First-principles data

According to PBEsol on HSE06 geometries, the Be$_\text{Al}$–Mg$_\text{Al}$ complex in wurtzite aluminum nitride (charge 0, spin 1, about C1 symmetry, nucleus: N with 3 Al at 1.88 to 1.89 Å, with the most spin) has an a$_{iso}$(¹⁴N) of 7.50 MHz, a nitrogen-14 anisotropic hyperfine parameter (A∥ − a)/2 of 13.9 MHz, an e²Qq/h (¹⁴N) of 4.52 MHz and a site spin magnetisation (Voronoi-cell integration) of 0.606 electrons.